At the r²SCAN+rVV10 level, Sn3S5Se (#8) shows a reciprocal of the direction-averaged inverse hole effective mass of 0.618 m0.

At the DFT (PBEsol) level, TiNb2Sn (Ama2) shows a computed band gap E_g of 0.00 eV.

At the r2SCAN meta-GGA level, Zr4Ga2CN (P-3m1) shows a formation energy per atom of -1.07 eV atom⁻¹.

According to optPBE-vdW, Rb2NaZrOF5 (I4mm) has a formation energy per atom of -3.34 eV atom⁻¹.